First-principles data

compound  symmetry  functional  minimum optical phonon frequency ω_min at the Γ point (imaginary modes negative) [cm^-1]
orthorhombic Cu1 La2 Pt1  Amm2  GGA-PBEsol  68.46